Calculated properties

| crystal | case | functional | remark | adsorption energy of the reacted state relative to the gas-phase molecule (negative if exothermic) [eV] |
|---|---|---|---|---|
| SiBr4 on a clean silicon (100) surface, p(2×2) reconstruction with asymmetric (buckled) dimers | coverage 0.85 per nm², reacted: split into SiBr3 (on Si) and Br (on Si), 1 Br-Si bond opened | r2SCAN+rVV10 | this method missed its lab check; other products may be lower | -2.89 |
| AlEt3 adsorbed on bare NiSi(010), in the setting Pnma, whose b is the shortest axis | coverage 0.89 per nm², reacted: split into AlC4H10 (on Ni) and C2H5 (on Si), 1 Al-C bond opened | vdW-DF2 | not checked against measurements; the thin slab distorts; counts from the monomer, though the vapour can be largely dimers; the surface is metastable, as it has a lower form; other products may be lower | -1.58 |
| F2/a-InGaZnO4, clean amorphous surface | coverage 0.86 per nm², reacted: split into F (on Ga and Zn) and F (on Zn), 1 F-F bond opened | RPBE-D3//r2SCAN+rVV10 | not checked against measurements; one small patch, and a learned potential made the glass; other products may be lower | -3.89 |
| Zr(NEtMe)4 adsorbed on amorphous Al2O3 with 7.2 OH per nm² | coverage 0.45 per nm², reacted: ZrC12H33N4 (with H from the surface, on O) | rev-vdW-DF2//r2SCAN+rVV10 | not checked against measurements; one small patch, and a learned potential made the glass; the surface is metastable, as it has a lower form; other products may be lower | -2.30 |
| distorted cubic TaN(100), bare, with adsorbed SOCl2 | coverage 0.65 per nm², reacted: split into SO (on Ta) and 2 × Cl (on Ta), 2 S-Cl bonds opened | vdW-DF2 | the same calculation in r2SCAN+rVV10 missed its lab check; the clean slab has a lower form in this method; distant slab atoms move, so it may depend on the cell's size; the thin slab distorts; the surface is metastable, as it has a lower form | -7.47 |
| tricarbonyl(1,3-cyclohexadiene)ruthenium adsorbed on bare Cu(111) | coverage 1.14 per nm², reacted: split into RuC8H8O2 (on Cu) and CO (on Cu), 1 Ru-C bond opened | rev-vdW-DF2 | the same calculation in r2SCAN+rVV10 missed its lab check; other products may be lower | -1.37 |
| acetylacetone (enol) adsorbed on bare bixbyite Y2O3(111) | coverage 0.52 per nm², reacted: split into C5H7O2 (on Y) and H (on O), 1 O-H bond opened | r2SCAN+rVV10 | other products may be lower | -3.44 |
| NF3 adsorbed on fluorinated monoclinic HfO2(001) with 7.6 bridging F per nm² | coverage 0.95 per nm², reacted: split into NO (with O from the surface, unbound) and 3 × F (on Hf), 3 F-N bonds opened | HSE06-D3//r2SCAN+rVV10 | not checked against measurements; one of several forms of this termination; the surface is metastable, as it has a lower form; other products may be lower | -4.45 |
| atomic Cl adsorbed on α-cristobalite SiO2(101) with 4.9 Si-CH3 per nm² | coverage 0.61 per nm², reacted: on 1 Si, CH3 came loose from the slab, and in the surface 1 Si-C bond opened | RPBE-D3//r2SCAN+rVV10 | not checked against measurements; other products may be lower | -1.05 |
| SiH4/Mo(110), clean surface | coverage 0.89 per nm², reacted: split into SiH (on Mo) and 3 × H (on Mo), 3 Si-H bonds opened | RPBE | the same calculation in r2SCAN+rVV10 missed its lab check; other products may be lower | -2.18 |
| H2S/W(110), clean surface | coverage 0.88 per nm², reacted: split into S (on W) and 2 × H (on W), 2 S-H bonds opened | RPBE | the same calculation in r2SCAN+rVV10 missed its lab check; other products may be lower | -3.99 |
| AlMe2Cl adsorbed on bare anatase TiO2(001) | coverage 0.78 per nm², reacted: split into AlCH3Cl (on O and Ti) and CH3 (on Ti), 1 Al-C bond opened | HSE06-D3//r2SCAN+rVV10 | not checked against measurements; the real surface's reconstruction is left out; counts from the monomer, though the vapour can be largely dimers; other products may be lower | -4.41 |
| Hf(OtBu)4 adsorbed on TiN(111), with a full layer of O in the places of the next N, and H on one O in three | coverage 0.62 per nm², reacted: HfC16H38O4 (with H2 from the surface, on O) | rev-vdW-DF2 | not checked against measurements; an idealized termination; other products may be lower | -1.91 |
| SiH4(ads) on bare β-phase Mo2N(001) | coverage 0.69 per nm², reacted: split into SiH (on Mo) and 3 × H (on Mo), 3 Si-H bonds opened | r2SCAN+rVV10 | this method missed its lab check; the surface is metastable, as it has a lower form; other products may be lower | -3.10 |
| HF(ads) on bare β-phase Si3N4(10-10) | coverage 0.76 per nm², reacted: split into F (on Si) and H (on N), 1 F-H bond opened | HSE06-D3//r2SCAN+rVV10 | not checked against measurements; other products may be lower | -4.65 |
| SiH3(NMe2) adsorbed on fluorinated bixbyite In2O3(111), with 3.4 bridging F per nm² | coverage 0.56 per nm², reacted: split into SiC2H8N (on In and O) and H (on O), 1 Si-H bond opened | rev-vdW-DF2//r2SCAN+rVV10 | not checked against measurements; electrons probably enter the slab's conduction band, so it's sensitive to the cell and method; other products may be lower | -2.01 |
| SiH4 on GaN(0001) terminated by a 3:1 mix of OH and H2O on the top Ga atoms | coverage 0.95 per nm², reacted: split into SiOH4 (with OH from the surface, unbound) and H (on Ga), 1 Si-H bond opened | ωB97M-V//r2SCAN+rVV10 | not checked against measurements; the slab has an unscreened polarization field; the surface is metastable, as it has a lower form; other products may be lower | -0.76 |
| XeF2 adsorbed on 4H-SiC(0001), with one H on each top Si atom | coverage 1.02 per nm², reacted: split into Xe (unbound), HF (with H from the surface, unbound) and F (on Si), 2 Xe-F bonds opened | rev-vdW-DF2//r2SCAN+rVV10 | not checked against measurements; other products may be lower | -5.48 |
| SiMe3Cl adsorbed on Ir(111), with a quarter layer of O in fcc hollows (2×2) | coverage 0.98 per nm², reacted: split into SiC3H9 (on O) and Cl (on Ir), 1 Si-Cl bond opened | rev-vdW-DF2 | not checked against measurements; other products may be lower | -1.36 |
| SiMeCl3 adsorbed on bare Ge(100), with buckled dimers (p(2×2)) | coverage 0.78 per nm², reacted: split into SiCH3Cl2 (on Ge) and Cl (on Ge), 1 Si-Cl bond opened | r2SCAN+rVV10 | this method missed its lab check; other products may be lower | -1.68 |
| MoO2Cl2/freestanding 1L-MoS2 with V_S in the top S plane at a concentration of 1 per 16 sites of that plane | coverage 0.72 per nm², reacted: split into MoOCl2 (on S) and O (on Mo), 1 Mo-O bond opened | ωB97M-V//r2SCAN+rVV10 | not checked against measurements; other products may be lower | -1.87 |
| acetylacetone (enol) adsorbed on bare wurtzite ZnO(10-10) | coverage 0.75 per nm², reacted: split into C5H7O2 (on Zn) and H (on O), 1 O-H bond opened | rev-vdW-DF2//r2SCAN+rVV10 | other products may be lower | -2.07 |
| O2 on 2×1-reconstructed Si0.5Ge0.5(100) with both atoms of each dimer capped by one Cl | coverage 0.82 per nm², reacted: split into 2 × O (on Si), 1 O-O bond opened | rev-vdW-DF2//r2SCAN+rVV10 | not checked against measurements; one random arrangement of the alloy; other products may be lower | -7.04 |
| HF-adsorbed hydroxylated m-ZrO2 (001) surface, 7.5 bridging OH groups/nm² | coverage 0.93 per nm², reacted: split into F (on Zr) and H (on O), 1 F-H bond opened | RPBE-D3//r2SCAN+rVV10 | not checked against measurements; other products may be lower | -1.17 |